Calculated properties

An O atom (bonded to 1 In, 2 Ga and 1 Zn; 2.75 Å from the defect) at interstitial H (charge +1; as a hydroxyl; nearest metals Ga at 2.5 Å, Ga at 2.6 Å, In at 2.6 Å, In at 2.7 Å and In at 2.7 Å) in a-InGaZnO$_4$ (cooling rate 3 K/ps) was studied in LAK on r2SCAN geometries (remark: such values missed their lab check; a learned potential made the glass), where its ¹⁷O QCC (C_Q) equals 2.37 MHz.